## Sn3S4Se2, neutral Se-on-S antisite (site 3 of 4) in a sheet, 27-atom cell
HSE06@PBE results
theoretical largest Eg near the Fermi energy: 1.812 eV
theoretical energy gap between occupied and unoccupied states: 1.812 eV

## LiI, thin (110)-oriented layer, ca. 10 Å thick, outermost lithium exchanged for silver
DFT-LDA results
VBM depth below vacuum: 6.1 eV

## ordered PtGe0.5Si0.5 (space group P21/m), (010) face, t_film = 7.3 Å
r2SCAN+rVV10 results
work function φ: 4.9 eV

## Co3NiSi4 (space group P21), (100) face, t_film = 8.9 Å
GGA-PBEsol results
remark: doubtful: it includes the strain energy of another functional's geometry
surface energy per unit area: 2.7 J/m²